First-principles data

* In3AlAs2Bi2 [P3m1], on the lattice of In3AlAs2Sb2: DFT (r2SCAN) density of states within about 0.2 eV of the Fermi level 0.080 states/eV per atom
* B2Al4AsSb5 [P3m1], +2.25% shear strain between [0001] and [1-100]: DFT (PBEsol) (remark: without LO-TO splitting) highest zone-center phonon 539 cm-1
* RaBi2O6 [P-31m]: PET-MAD-S 1.6 (machine-learned potential) (remark: without LO-TO splitting) highest zone-center phonon 554 cm-1
* zinc-blende SiGe, +2.25% uniaxial strain along [110], other dimensions held: GFN1-xTB (tight binding) energy relative to the unstrained cell 4.637 meV/atom, uniaxial stress, positive in tension 2.791 GPa
* Na5HBr3F [Cm]: PBEsol+D3(BJ) volume 20.2 Å³/atom
* HfTi3Zn4 [I4/mmm]: hybrid DFT (HSE06) formation energy -0.13 eV/atom
* Sb4S3SeTe2 [R3m]: r²SCAN+rVV10 formation energy -0.22 eV/atom
* Ca2LaNbO6 [R3], +2% biaxial strain in the (0001) plane, other dimensions held: DFT (PBEsol) lowest optical phonon at the zone centre (negative if imaginary) 127.6 cm⁻¹, mean electronic relative permittivity 4.508, long-wavelength refractive index (mean over directions) 2.123, birefringence (extraordinary less ordinary index) -0.061
* PtCoSi [F-43m]: DFT (r2SCAN) volume 13.6 Å³/atom
* gold(III) fluoride [P6322]: MS1 computed band gap 0.00 eV
* Hf4CuZn [P4/mmm]: DFT (r2SCAN) (remark: without LO-TO splitting) highest zone-center phonon 173 cm-1
* RbRhS2 [R-3m]: DFT (r2SCAN) computed smallest direct gap 1.484 eV
* BaSn2O3 [Imma]: DFT (r2SCAN) computed band gap 0.93 eV
* CsLiTeCl6 [P312], at 2 GPa: DFT (r2SCAN) computed smallest direct gap 3.309 eV
* TiVGe [I4/mmm], +1% uniaxial strain along [100], other dimensions held: MACE-MPA-0 (machine-learned potential) energy relative to the unstrained cell 1.004 meV/atom, uniaxial stress, positive in tension 2.092 GPa
* CoPtCu10 [C2/m]: DFT (PBEsol) magnetic moment 0.10 μB/atom
* In2Ga3As2Sb3 [R3m]: GAM formation energy -0.13 eV/atom
* potassium orthovanadate [I-42m], +1% biaxial strain in the (001) plane: DFT-LDA energy relative to the unstrained cell 0.414 meV/atom, mean in-plane stress, positive in tension 0.338 GPa
* CaSnF6 [C2/m]: DFT (r2SCAN) (remark: without LO-TO splitting) highest zone-center phonon 629 cm-1
* Nb4CuGa [I422]: DFT (PBEsol) lowest optical phonon at the zone centre (negative if imaginary) 109.6 cm⁻¹
* Si2CGe [I-42d], -1.5% biaxial strain in the (001) plane: DFT (PBEsol) computed smallest direct gap 0.498 eV
* TiTaWRu3 [P3m1]: PET-MAD-S 1.6 (machine-learned potential) volume 15.1 Å³/atom
* Cu2TeI3Br3 [P1]: HSE06+D3(BJ) (remark: doubtful: this method may have relaxed the cell to another structure than the given one) hole mass (harmonic mean over directions) 0.675 m_e, highest zone-centre vibration of the computed cell 201.7 cm⁻¹, energy of mixing from Cu2TeBr6 and Cu2TeI6 in the R-3 structure 1.180 meV/atom
* La2Ge2Se [R-3m]: DFT-LDA (remark: without LO-TO splitting) highest zone-center phonon 198 cm-1